Computed values

O2 adsorbed on the (10-15) face of ruthenium with an existing adlayer of 1.8 EtCp/nm², 1.69 nm² cell
functional: RPBE//rev-vdW-DF2
remark: the same calculation in rev-vdW-DF2 missed its lab check on clean surfaces; an adsorbed state may be short-lived; it may split as it lands
adsorption energy E_ads (negative = bound): -1.38 eV